DFT results

At the r2SCAN level, monoclinic Sc2GeO5 (C2/c) (+2% uniaxial strain along [010]) shows a longest Sc bond length in the first coordination shell of 2.191 angstrom and a mean transverse strain ε_trans of -0.595 %.